formula & space group & system & functional & Zn-Te bond length (most elongated bond of this type) under a tensile strain of 12.5% [angstrom] & Zn-Te bond length (most elongated bond of this type) under a tensile strain of 13.5% [angstrom] & Zn-Te bond length (most elongated bond of this type) under a tensile strain of 15% [angstrom] & Zn-Te bond length (most elongated bond of this type) under a tensile strain of 17.5% [angstrom] \\
\hline
ZnTe & F-43m & in tension along [111], other stresses relaxed & r²SCAN & 2.934 & 2.985 & 3.057 & 3.237 \\